Simulation summary

At the r2SCAN level, TiTaSn$_{4}$ intermetallic (I4/mcm, #140) shows an E$_{f}$ of -0.07 eV per atom.
At the r2SCAN level, Sc$_{3}$NiZn intermetallic (Cmcm, #63) shows a B$_{0}$ of 82 GPa.